DFT results

Task: estimate the HSE06 result for Cu2AgInCo (Cmcm, #63).
Answer: calculated band gap 0.00 eV

Task: estimate the LDA result for Zn2Ag3CuSi2S8 (C2, #5) (remark: doubtful: it includes the strain energy of another functional's geometry).
Answer: energy of mixing from Cu2ZnSiS4 and Ag2ZnSiS4 in the I-4 structure 3.750 meV/atom

Q: What does SevenNet-0 (machine-learned potential) give for HgSnCs2Br6 (R-3, #148)?
A: The formation energy is -1.23 eV per atom.

Q: What does HSE06 give for the (100) Ca4Sr8Ba surface (I4/m, #87) (7.4 Å film)?
A: The calculated band gap is 0.00 eV.